First-principles data

Calculations on the 84 O atoms in amorphous Ga-Zn oxide (Ga:Zn = 1:2) (defect-free, quenched sample 5) with DFT-r2SCAN (remark: such values missed their lab check; a learned potential made the glass) yield an overall mean magnitude of the ¹⁷O NMR quadrupolar coupling C_Q of 3.62 MHz, a mean absolute ¹⁷O quadrupolar coupling constant C_Q over the 43 sites coordinated by 3 metal atoms of 4.71 MHz and a mean absolute ¹⁷O quadrupolar coupling constant C_Q over the 40 sites coordinated by 4 metal atoms of 2.52 MHz.